the dissociation of adsorbed CH$_3$N(CH$_2$)CH$_3$ into adsorbed CH$_3$N(CH)CH$_3$ and H on Rh(111) was studied in optB88-vdW//rev-vdW-DF2 (remark: the same calculation in rev-vdW-DF2 missed its lab check), where its activation barrier from the adsorbed reactant equals 0.52 eV.
the loss of one I atom from adsorbed SiFI to the Ni/Si-terminated NiSi(111) surface, leaving SiF* and I* was studied in RPBE//rev-vdW-DF2 (remark: the surface itself rearranges; an adsorbate has partly split; the saddle has no imaginary mode on a rigid slab; the saddle is mainly another motion than the bond's breaking), where its activation barrier from the adsorbed reactant equals 0.12 eV.
Within RPBE//rev-vdW-DF2, the CH$_3$CH(CH$_2$)NC(CH$_3$)NC(CH$_2$)CH$_3$* fragmentation step giving CH$_3$C(CH$_2$)NC(CH$_3$)N* + CH$_3$CHCH$_2$* on an Cu(111) slab is found to have an activation barrier from the adsorbed reactant of 1.28 eV.
Within r2SCAN+rVV10//rev-vdW-DF2, the surface reaction SiF$_2$* → SiF* + F* on the Si-terminated IrSi(011) surface (axes b < a < c) (remark: the same calculation in rev-vdW-DF2 missed its lab check) is found to have an activation barrier from the adsorbed reactant of 0.56 eV and an energy of the transition state relative to the gas-phase reactant of -2.88 eV.
the reaction Si(CH3)(OC(CH3)(CHC(CH3)(O)))* → acac* + SiCH3* on Mo(110) (acac: acetylacetonate) was studied in optB88-vdW//rev-vdW-DF2 (remark: the same calculation in rev-vdW-DF2 missed its lab check), where its activation barrier from the adsorbed reactant equals 0.02 eV.
Within r2SCAN+rVV10//rev-vdW-DF2, the dissociation of adsorbed PF$_2$O into adsorbed PF$_2$ and O on Ir(111) (remark: the same calculation in rev-vdW-DF2 missed its lab check) is found to have an activation barrier from the adsorbed reactant of 1.92 eV.
the reaction SiBrCl2* → SiCl2* + Br* on Si/Ti-terminated C54-TiSi2(131) (axes a < b < c) was studied in optB88-vdW//rev-vdW-DF2 (remark: the same calculation in rev-vdW-DF2 missed its lab check), where its activation barrier from the adsorbed reactant equals 0.01 eV.
Within optB88-vdW//rev-vdW-DF2, the reaction cyclo[C(CHC)CCHCHCH]* → cyclo[CCCHCHCH]* + CHC* on Al-terminated RuAl(100) (remark: the same calculation in rev-vdW-DF2 missed its lab check) is found to have an activation barrier from the adsorbed reactant of 1.36 eV.
Within RPBE//rev-vdW-DF2, the dissociation of adsorbed WO$_2$Br into adsorbed WOBr and O on W(110) is found to have an activation barrier from the adsorbed reactant of 0.13 eV.
Within optB88-vdW//rev-vdW-DF2, Ru–CH$_2$C(CH)CH$_2$ bond cleavage in adsorbed Ru(CH$_2$C(CH)CH$_2$) on Ru(10-11), with both fragments staying adsorbed (remark: the same calculation in rev-vdW-DF2 missed its lab check; the saddle is mainly another motion than the bond's breaking) is found to have an activation barrier from the adsorbed reactant of 0.85 eV.
the surface reaction SiH$_2$I$_2$* → SiHI$_2$* + H* on the Si-terminated PtSi(011) surface (axes b < a < c) was studied in r2SCAN+rVV10//rev-vdW-DF2 (remark: the same calculation in rev-vdW-DF2 missed its lab check; the barrier may be too low, as DFT didn't follow the whole path), where its activation barrier from the adsorbed reactant equals 0.34 eV and its energy of the transition state relative to the gas-phase reactant equals -0.30 eV.
Within RPBE//rev-vdW-DF2, the dissociation of cyclo[CH(SiI)CHCHCHCH]* into cyclo[CH(Si)CHCHCHCH]* and I* on the Si-terminated (112) surface of tetragonal MoSi$_2$ (remark: close to its periodic image, so may depend on the cell's size; the saddle is mainly another motion than the bond's breaking) is found to have an activation barrier from the adsorbed reactant of 0.57 eV.